Q: What does r²SCAN give for BiSbIn2O6 in R3?
A: The mean electronic relative permittivity is 4.684, the long-wavelength refractive index (mean over directions) is 2.164 and the birefringence (extraordinary less ordinary index) is -0.075.

Task: estimate the r2SCAN+D3(BJ)-ATM result for beta-SrGeP2O8 (+1% uniaxial strain along [010]).
Answer: mean electronic relative permittivity 2.810 and long-wavelength refractive index (mean over directions) 1.676

Q: What does r2SCAN+D3(BJ) give for Ca2Sn3O8 in C2/m, monoclinic?
A: The mean electronic relative permittivity is 3.442 and the long-wavelength refractive index (mean over directions) is 1.855.

Task: estimate the r²SCAN result for Li2Ca2AsP in P-4m2, tetragonal.
Answer: mean electronic relative permittivity 5.752, long-wavelength refractive index (mean over directions) 2.398 and birefringence (extraordinary less ordinary index) 0.002

Q: What does GGA-PBEsol give for SnHgZn3S3Te2 in Cm (remark: doubtful)?
A: The mean electronic relative permittivity is 10.22 and the long-wavelength refractive index (mean over directions) is 3.197.

Q: What does r²SCAN give for zinc-blende BeS (at 3 GPa)?
A: The mean electronic relative permittivity is 4.988, the long-wavelength refractive index (mean over directions) is 2.233 and the birefringence (extraordinary less ordinary index) is 0.000.

Task: estimate the LDA result for CsLuO2 in P6_3/mmc, hexagonal (on the lattice of RbLuO2).
Answer: mean electronic relative permittivity 4.478, long-wavelength refractive index (mean over directions) 2.116 and birefringence (extraordinary less ordinary index) -0.062

Task: estimate the r²SCAN result for Na2HgBr2Cl2 in Cmmm.
Answer: mean electronic relative permittivity 3.222 and long-wavelength refractive index (mean over directions) 1.795

Q: What does r2SCAN+D4 give for Ga2Te5 in I4/m, tetragonal (+2.4% uniaxial strain along [001], other dimensions held)?
A: The mean electronic relative permittivity is 11.80 and the long-wavelength refractive index (mean over directions) is 3.436.

Task: estimate the r²SCAN result for MgHg2Be2ZnS6 in Cm.
Answer: mean electronic relative permittivity 5.785 and long-wavelength refractive index (mean over directions) 2.405

Task: estimate the r2SCAN+D3(BJ)-ATM result for K2Li2SnTe4 in C222, orthorhombic (remark: doubtful).
Answer: mean electronic relative permittivity 5.351 and long-wavelength refractive index (mean over directions) 2.313

Task: estimate the GGA-PBEsol result for TiOsTe in F-43m, cubic (remark: doubtful).
Answer: mean electronic relative permittivity 20.08, mean lattice thermal conductivity at 300 K 21.74 W/(m K), mean lattice thermal conductivity at 300 K with a single isotope of each element 22.36 W/(m K) and long-wavelength refractive index (mean over directions) 4.481